DFT-r2SCAN predicts that InTiCu6 [P21/m] (2 + 2 superlattice) has an average distance between Ti and its 12 nearest neighbours of 2.637 angstrom and an average distance between In and its 12 nearest neighbours of 2.691 angstrom.